DFT results

* hexagonal Mg3N2 in P63/mmc, biaxially strained by -2.25% in the (0001) plane: DFT-HSE06 unit-cell edge length a 3.376 Å, unit cell dimension c 12.19 Å, density 2.786 g/cm^3, mean NN distance 2.046 Å, minimum first-shell distance around N 1.949 Å, longest N–neighbour distance in the first coordination sphere 2.178 Å [observed: unstrained Mg3N2 (Ia-3): density = 2.71 g/cm³ (specific gravity)]
* tetragonal SrRuO3 in I4/mcm, -2% [001] uniaxial strain: DFT-r2SCAN unit-cell edge length a 5.550 Å, unit cell dimension c 7.817 Å, density 6.529 g/cm^3, mean NN distance 2.088 Å, minimum first-shell distance around O 1.954 Å, longest O–neighbour distance in the first coordination sphere 1.988 Å [observed: unstrained SrRuO3 (orthorhombic, Pnma): density = 6.484 g/cm³]
* tetragonal Mo2RuNi in P4/mmm: DFT-r2SCAN unit-cell edge length a 3.790 Å, unit cell dimension c 3.818 Å, density 10.65 g/cm^3, mean NN distance 2.680 Å, d_min(Ru–any atom) 2.680 Å
* tetragonal Mg3Zn2O5 in I4/mmm: DFT-r2SCAN unit-cell edge length a 2.991 Å, unit cell dimension c 21.17 Å, density 4.975 g/cm^3, mean NN distance 2.098 Å, minimum first-shell distance around O 2.081 Å, longest O–neighbour distance in the first coordination sphere 2.155 Å
* hexagonal MgTi5 in P-6m2, at 15 GPa: DFT-r2SCAN unit-cell edge length a 2.833 Å, unit cell dimension c 13.74 Å, density 4.583 g/cm^3, mean NN distance 2.751 Å, minimum first-shell distance around Mg 2.833 Å, longest Mg–neighbour distance in the first coordination sphere 2.940 Å
* rhombohedral Cd2HgZn2S5 in R3m: DFT-r2SCAN unit-cell edge length a 4.005 Å, unit cell dimension c 49.87 Å, density 5.152 g/cm^3, mean NN distance 2.418 Å
* Bi2ScAlO6 in R3: DFT-r2SCAN unit-cell edge length a 5.562 Å, unit cell dimension c 13.91 Å, density 7.830 g/cm^3, mean NN distance 2.008 Å, minimum first-shell distance around Al 1.892 Å, longest Al–neighbour distance in the first coordination sphere 1.975 Å
* tetragonal Ni2AuGa in P4/mmm, biaxially strained by -2.4% in the (001) plane: DFT-r2SCAN unit-cell edge length a 3.713 Å, unit cell dimension c 3.682 Å, density 12.57 g/cm^3, mean NN distance 2.614 Å, minimum first-shell distance around Ga 2.614 Å, longest Ga–neighbour distance in the first coordination sphere 2.625 Å